Calculated properties

Compound, Space group, Case, Theory, Remark, Computed E_g (direct) [eV]
La6PtSe5(010) surface, C2/m, thickness t = 6.4 Å, DFT (r2SCAN), doubtful: the gap is so narrow that the bands may be crossed or inverted, 0.143
Y3CuO6(110) surface, P-1, thickness t = 5.8 Å, hybrid DFT (HSE06), -, 2.580
CdHgSSe(100) surface, Pmn21, thickness t = 8.5 Å, HISS, -, 2.379
HfP2O6F2, P-3m1, "freestanding sheet, 3 monolayers", HSE06+D3, -, 6.768
Hf4ZrSe8Te2, Cm, -, HSE03, -, 0.377
YHBrI, P63mc, "sheet, 2 layers", DFT (LDA), -, 3.152
MgCd2STe2(010) surface, Cm, thickness t = 11.0 Å, HISS+SOC, -, 2.804
Pt4S3Se3Te2, Cm, "freestanding sheet, 2 monolayers", HISS+SOC, -, 0.699
YAlO3, Pmc21, "(110) surface, 11.8 Å film", DFT (r2SCAN), -, 4.450
TlAuI6, C2/m, -, hybrid DFT (HSE06), -, 2.192
Sr2TaN3, C2/c, -, hybrid DFT (HSE06), -, 3.581
KNaTeBr6(11-20) surface, P312, thickness t = 7.3 Å, EV93, -, 2.278
RuPS, P21/c, "(100) surface, 10.7 Å film", hybrid DFT (HSE06), -, 1.067
Sr2BeP2, Cmc21, -, HSEsol+SOC, doubtful, 1.232
SrS, -, "(001) surface slab, slab thickness of about 15 Å", HSEsol, -, 3.312
HgZn3S4(11-20) surface, P3m1, thickness t = 7.7 Å, HISS, -, 3.316
HgGeSe(11-20) surface, P3m1, thickness t = 9.8 Å, DFT (r2SCAN), -, 1.124
Ta2SnO6(010) surface, C2/m, thickness t = 7.7 Å, DFT (r2SCAN), -, 2.921
SnPt2O6, C2/m, "freestanding sheet, layer number N = 1", GW (G₀W₀@PBEsol), -, 4.230
RbAgF2, R-3m, "(10-10) surface, 4.7 Å film", HSE03, -, 3.283
BaGeAs2(110) surface, I-42d, thickness t = 10.5 Å, DFT (PBEsol), -, 1.015
CdHg2SeTe2, Imm2, "(100) surface, 11.3 Å film", DFT (LDA), -, 0.505
Ge2Si3(001) surface, C2/c, 12.4 Å film with H-terminated surfaces, hybrid DFT (HSE06), -, 2.105
CsHg2GaTe4(001) surface, I222, thickness t = 4.7 Å, rMS-RPBEl, -, 2.323
RbAuCdS2(001) surface, Pcca, thickness t = 10.4 Å, DFT (PBEsol), -, 0.671
CaSnO3(100) surface, Pnma, thickness t = 5.7 Å, DFT (LDA), -, 1.887
KMg2Cd2As3(11-20) surface, R-3m, thickness t = 11.0 Å, hybrid DFT (HSE06), -, 1.259
LiNbO2(11-20) surface, R3m, thickness t = 7.2 Å, hybrid DFT (HSE06), -, 1.060
SrGeF6(110) surface, Fm-3m, thickness t = 14.9 Å, hybrid DFT (HSE06), -, 6.987
SnBiSe3(010) surface, P21/m, thickness t = 4.0 Å, WC, doubtful: the gap is so narrow that the bands may be crossed or inverted, 0.097
Pb3SnS2Se2, P4/mmm, "(110) surface, 6.0 Å film", DFT (PBEsol), -, 1.362
ZrTiSnS6, R3, "freestanding sheet, layer number N = 1", HSE06+D3(BJ), -, 1.891